DFT results

With harmonic transition-state theory on RPBE//rev-vdW-DF2, we obtain for the reaction Al(C2H5)Cl2* → Al(C2H5)Cl* + Cl* on Al/Rh-terminated RhAl(110) a log10 k_fwd (s⁻¹) at 200 °C of 11.6, a log10 k_fwd (s⁻¹) at 300 °C of 11.7, a log10 k_fwd (s⁻¹) at 400 °C of 11.9, a log10 of the reverse rate constant in s⁻¹ at 300 °C, per site at unit coverages of 11.1 and a log10 of the reactive uptake coefficient per gas-surface collision at T = 300 °C of -0.1.

Calculations on an O atom (bonded to 1 In, 1 Ga and 2 Zn; 3.70 Å from the defect) at interstitial H (charge -1; as a hydroxyl; nearest metals Zn at 2.5 Å, In at 2.7 Å, Ga at 2.8 Å, In at 2.8 Å and In at 3.0 Å) in amorphous mixed oxide of indium, gallium and zinc in the atomic proportions 1:3:2 with DFT (r2SCAN) (remark: such values missed their lab check; a learned potential made the glass; metals trap two of the electrons, and in HSE06 such forms are almost never as stable as charge +1; includes a lasting rearrangement of the glass) yield an electric quadrupole coupling constant C_Q of the O-17 nucleus of -3.41 MHz and a quadrupolar asymmetry parameter ηQ of 0.88.

With PBE0-D3(BJ), we obtain for the gas-phase reaction Co(acac)(C2H4)2 + H2 → CoH(C2H4)2 + Hacac (acac: acetylacetonato) (remark: a ground state's spin is unsure) a size of the imaginary frequency along the reaction coordinate at the transition state of 896 cm^-1, a d‡(H···H), breaking bond of 1.021 Å, a Co-O distance of the breaking bond at the TS of 3.148 Å, a forming O-H bond length in the transition state of 1.213 Å and a forming Co-H bond length in the transition state of 1.638 Å.

Calculations on SrSn (Cmcm) (r2SCAN structure, axes c < a < b) with PBEsol + Boltzmann transport with a constant mean free path (remark: the same calculation in r2SCAN missed its lab check; the mean Hall coefficient's sign depends on the scattering that is assumed; so anisotropic that a polycrystal's value can lie far from the mean) yield an ordinary RH (B ∥ a, B → 0, 295 K) of -17.8 ×10⁻¹⁰ m³/C, a weak-field ordinary Hall coefficient at 295 K with the magnetic field along the b axis of 6.37 ×10⁻¹⁰ m³/C, an ordinary part of the weak-field Hall coefficient at 295 K for H//c (RH < 0 if electron-like) of -3.82 ×10⁻¹⁰ m³/C and a directionally averaged low-field Hall coefficient R0 at T = 295 K of -5.09 ×10⁻¹⁰ m³/C.